Computed values

Task: estimate the harmonic transition-state theory on r2SCAN+rVV10//rev-vdW-DF2 result for CH<sub>3</sub>NH(ads) → CH<sub>2</sub>NH(ads) + H(ads) on the Pt(111) surface (remark: the same calculation in rev-vdW-DF2 missed its lab check on barriers).
Answer: log10 of the rate constant of the forward reaction in s⁻¹ at 200 °C 7.6, log10 of the rate constant of the forward reaction in s⁻¹ at 300 °C 8.6, log10 of the rate constant of the forward reaction in s⁻¹ at 400 °C 9.3 and log10 of the reverse rate constant in s⁻¹ at 300 °C, per site at unit coverages 4.5

Task: estimate the GGA-PBEsol result for a Σ9 (221)[1-10] symmetric tilt grain boundary in face-centred cubic Ag with Ga replacing Ag at the boundary (one Ga atom per 0.51 nm² of boundary, pulled along its normal at 0 K with the lateral lattice held, 80-site bicrystal 5.8 Å across at its narrowest with boundaries 14 Å apart, strain counted from the clean bicrystal's length, tension positive) (remark: not fully relaxed; a rearranged structure's, as it has already given way in part).
Answer: normal stress σ<sub>n</sub> (ε = 16.5%) 5.9 GPa and normal stress σ<sub>n</sub> (ε = 18%) 6.1 GPa

Task: estimate the RPBE//rev-vdW-DF2 result for the reaction WBr5* + B* → WBr4* + BBr* on the W(110) surface (remark: close to its periodic image, so may depend on the cell's size; the path's real top is probably higher; only an estimate, as no saddle converged; further bonds break past the saddle).
Answer: energy barrier measured from the isolated adsorbed reactants 0.48 eV

Task: estimate the LC-ωPBE-D3(BJ)/SMD//B3LYP-D4 result for the oxidation of the Ge–H bond in the SiGe cluster model GeH<sub>2</sub>(SiH<sub>3</sub>)–H by H<sub>2</sub>SO<sub>5</sub> in aqueous solution (3 further explicit waters, etchant at 1 mol/L, its parts already together, one-step oxidation) (remark: this method missed its lab check; the change with temperature is unreliable; B3LYP-D4 and ωB97M-V disagree, so the saddle may be misplaced; ωB97M-V's barriers for Ge and SiGe are far above those from measured etch rates).
Answer: decadic logarithm of the Eyring–Polanyi rate per bond in s⁻¹ at 80 °C with the pre-formed etchant complex at 1 mol dm⁻³ -10.7 and decadic logarithm of the Eyring–Polanyi rate per bond in s⁻¹ at 130 °C with the pre-formed etchant complex at 1 mol dm⁻³ -8.8

Task: estimate the LAK on r2SCAN geometries result for a Ga atom (bonded to 5 O; 2.39 Å from the defect) at an O vacancy holding two H (charge 0; as two H on metals; the missing O was bonded to 3 Ga; nearest metals Ga at 1.8 Å, Ga at 1.9 Å, Ga at 2.0 Å, Ga at 2.8 Å and Ga at 3.2 Å) in am-Ga<sub>2</sub>O<sub>3</sub> (remark: such values missed their lab check; a learned potential made the glass).
Answer: ⁷¹Ga C_Q -17.4 MHz

Task: estimate the DD-PBE0 on HSE06 geometries result for Li on Al's site next to interstitial H in wurtzite AlN (space group P63mc) (charge +1, spin 1, about Cs symmetry, nucleus: Al with 4 N at 1.86 to 1.94 Å and 1 Li at 2.54 Å, 1.94 Å from the atom with the most spin, mean of 2 alike) (remark: the ground state is unsure).
Answer: ²⁷Al C<sub>Q</sub> 8.97 MHz and ∫(ρ↑ − ρ↓) dV over the atom's Voronoi cell 0.001 electrons

Task: estimate the r2SCAN+rVV10//rev-vdW-DF2 result for Si<sub>3</sub>H<sub>8</sub>* + Cl* → SiH<sub>3</sub>SiH<sub>2</sub>SiH<sub>2</sub>* + HCl* on Si-terminated Mo<sub>3</sub>Si(110) with a Cl precoverage of 8.9 per nm² (1.35 nm² cell) (remark: the same calculation in rev-vdW-DF2 missed its lab check on clean surfaces' barriers; the layer rearranges into a higher form than its reference, and a lower one may exist; the barrier may be too high, as the path starts above the reactants' lowest state).
Answer: energy barrier measured from the isolated adsorbed reactants 3.61 eV

Task: estimate the RPBE-D3//r2SCAN+rVV10 result for WCl<sub>5</sub> adsorbed on amine-functionalized monoclinic HfO<sub>2</sub>(001) with bridging NH<sub>2</sub> and bridging OH at 3.8 and 3.8 per nm², respectively (coverage 0.95 per nm², intact) (remark: not checked against measurements; partly dissociated, with a bond stretched by over 18%; the surface is metastable, as it has a lower form).
Answer: E<sub>ad</sub> (negative values indicate attraction to the surface) -1.45 eV

Task: estimate the r2SCAN+rVV10 result for a single Co adatom on the Cu(100) surface whose outermost layer is one-quarter Ag (remark: the added element's arrangement is assumed).
Answer: energy change when the adatom swaps with a surface atom -0.161 eV

Task: estimate the r2SCAN on PBEsol geometries result for cobalt atoms randomly occupying silicon lattice sites in orthorhombic Co<sub>2</sub>Si (space group Pnma, #62) (6.2 per 100 lattice sites, or 19% of the Si sites, begun with parallel moments) (remark: any ferromagnetism of this host is weak, and may not be real; this functional tends to overestimate metals' moments).
Answer: Fermi-level DOS per atom 0.56 states/(eV atom)

Task: estimate the HSE06 on r2SCAN+rVV10 geometries result for ZrO<sub>2</sub> + 6.25 at.% Sn (cation basis), orthorhombic Pbca, antipolar (clamped to the polar phase's (111) plane at -2% biaxial strain, in its own lowest orientation, one quasi-random Zr30Sn2O64 cell) (remark: not checked against measurements).
Answer: film energy relative to the polar orthorhombic phase (Pca2_1) film -16.0 meV per formula unit

Q: What does HSE06 on r2SCAN geometries give for the metal atom (of those within 4 Å) whose 1s level changes most at an O vacancy (charge +2) in low-density amorphous InGaZnO<sub>4</sub> (4.75 g/cm³) (remark: such values missed their lab check, which had only other elements; a learned potential made the glass; some sites aren't minima in HSE06; some sites include a lasting rearrangement of the glass)?
A: The mean abs(C_Q) of ¹¹⁵In over 14 sites where the atom is In is 353 MHz, the smallest ¹¹⁵In NMR quadrupolar coupling magnitude C_Q among 14 sites where the atom in question is indium is 186 MHz, the ¹¹⁵In nuclear quadrupole coupling constant C_Q (absolute value, maximum over 14 indium sites) is 646 MHz, the standard deviation (1σ) of the magnitude of the ¹¹⁵In quadrupolar coupling constant C_Q over 14 In sites is 124 MHz and the ¹¹⁵In NMR quadrupolar coupling magnitude abs(C_Q), averaged over the 4 sites with 5 In–O bonds each is 234 MHz.

Task: estimate the PBEsol on r2SCAN geometries result for vacancy-mediated migration of tin in tetragonal Nb<sub>4</sub>N<sub>3</sub> (space group I4/mmm, #139) (on Nb's site, paired with a vacancy of Nb) (remark: the same calculation in r2SCAN missed its lab check).
Answer: activation energy for diffusion with a frozen-in vacancy concentration 2.96 eV

Task: estimate the r2SCAN+rVV10 result for a short-circuited Pt(111)/wurtzite Al<sub>0.67</sub>Sc<sub>0.33</sub>N(0001)/Pt(111) capacitor (8 cation planes thick, ordered alloy with zigzag chains of the rarer cation, fcc Pt strained to fit the film, abrupt single-domain model, with Ga in place of all the outermost cations at its top interface, polarized toward the top interface, at the interface that the polarization points away from) (remark: not checked against measurements).
Answer: areal density of contacts between aluminum in the film and platinum in the electrode 21.7 per nm², shortest distance from a film aluminum atom to an electrode platinum atom 3.02 Å and mean interfacial bond length between film Al and electrode Pt 3.05 Å

Task: estimate the RPBE at r2SCAN's lattice result for a Si<sub>Zr</sub>-Nb<sub>Zr</sub> pair in m-ZrO<sub>2</sub> (charge +1, C1 symmetry).
Answer: average distance between the defect Si atom and 3 neighboring O atoms 1.672 Å

Task: estimate the rev-vdW-DF2 result for the band of the Al-Cl stretch of Cl bonded to Al and Ir (one mode per cell) at the reacting site after the step AlCl3 → AlCl2* + Cl* on uncovered (111) face of iridium (1.0 nm² cell) (remark: the product may have lower forms).
Answer: average interatomic distance in the bonds that stretch 2.250 Å